Computed values

ordered Cd0.2Zn0.8Te (space group R3m)
functional: the study of doping limits (r2SCAN+rVV10, against HSE06's band edges)
p-type Fermi-level pinning energy above the valence-band maximum: -0.51 eV
n-type doping limit below the CBM: 0.39 eV

Ca2CuAlO4 (space group P4/mmm)
functional: the study of doping limits (r2SCAN, against HSE06's band edges)
p-type Fermi-level pinning energy above the valence-band maximum: 0.65 eV

TiBe2O4 (space group R-3)
functional: the study of doping limits (r2SCAN, against HSE06's band edges)
p-type Fermi-level pinning energy above the valence-band maximum: 1.35 eV
n-type doping limit below the CBM: 0.42 eV

orthorhombic BeSiN2
functional: the study of doping limits (r2SCAN, against HSE06's band edges)
p-type Fermi-level pinning energy above the valence-band maximum: 1.60 eV
n-type doping limit below the CBM: 1.74 eV

Nd2Se2S (space group Pnma)
functional: the study of doping limits (r2SCAN+rVV10, against HSE06's band edges)
p-type Fermi-level pinning energy above the valence-band maximum: -0.10 eV
n-type doping limit below the CBM: -1.47 eV

TiZnN2 (space group P3m1)
functional: the study of doping limits (r2SCAN+rVV10, against HSE06's band edges)
p-type Fermi-level pinning energy above the valence-band maximum: 0.83 eV
n-type doping limit below the CBM: 0.71 eV
doping limit (lesser of n-type and p-type): 0.71 eV

Bi2SiO5 (space group Cmc2_1)
functional: the study of doping limits (r2SCAN, against HSE06's band edges)
p-type Fermi-level pinning energy above the valence-band maximum: 1.23 eV

ordered Hg0.5Cd0.5Te (space group I-42d)
functional: the study of doping limits (r2SCAN+rVV10, against HSE06's band edges)
p-type Fermi-level pinning energy above the valence-band maximum: -0.29 eV
n-type doping limit below the CBM: -0.27 eV